- perovskite CaTiO3 with 2 Hf for Ti in 8 formula units, one quasi-random cell, stress-free, space group P21, pseudocubic axes a ≤ b ≤ c: DFT-LDA (remark: not checked against measurements; includes local shifts around the defects) polar displacement parallel to a averaged over titanium sites 0.000 Å, average polar shift of Ti in the b direction 0.008 Å, mean polar displacement Δ_Ti along c 0.000 Å, P_ion (formal charges) 0.5 μC cm⁻²
- perovskite phase of SrTiO3, (111) film at +0.5% biaxial strain, space group Cc, pseudocubic axes a ≤ b ≤ c: DFT (PBEsol) (remark: not checked against measurements; functionals disagree on how polar it is; its symmetry isn't settled; omits the quantum motion that keeps real SrTiO3 non-polar) polar displacement parallel to a averaged over titanium sites 0.068 Å, average polar shift of Ti in the b direction 0.055 Å, mean polar displacement Δ_Ti along c 0.055 Å